Simulation summary

Q: What does mBEEF give for cubic perovskite LaGaO$_3$?
A: The median energy of the optical transitions is 8.649 eV.

Task: estimate the HSE06+BSE result for LiNbCoAl (F-43m).
Answer: median energy of the optical transitions 2.594 eV

Task: estimate the PBEsol result for ordered Sn$_{0.25}$Ge$_{0.5}$Si$_{0.25}$O$_2$ (No. 81).
Answer: median energy of the optical transitions 9.556 eV

Q: What does PBEsol give for AgH$_2$OCl (No. 51) (-2% biaxial strain parallel to (001))?
A: The median energy of the optical transitions is 8.230 eV, the energy relative to the unstrained cell is 1.300 meV/atom and the mean in-plane stress, positive in tension is -0.672 GPa.

Task: estimate the HSE06 result for CaNbVO$_6$ (No. 1).
Answer: median energy of the optical transitions 8.102 eV

Task: estimate the PBEsol result for Ba$_2$SnO$_2$Se$_2$ (No. 11).
Answer: median energy of the optical transitions 5.336 eV

Task: estimate the r2SCAN result for Mg$_2$PbZnTe$_4$ (No. 6) (+1.5% [100] uniaxial strain, lateral dimensions fixed).
Answer: median energy of the optical transitions 4.370 eV, energy relative to the unstrained cell 0.862 meV/atom and uniaxial stress, positive in tension 0.572 GPa

Q: What does r2SCAN give for PtTl2F6 (P-3m1) (-1.5% uniaxial strain along [1-100])?
A: The median energy of the optical transitions is 7.174 eV, the energy relative to the unstrained cell is 0.502 meV/atom and the uniaxial stress, positive in tension is -0.482 GPa.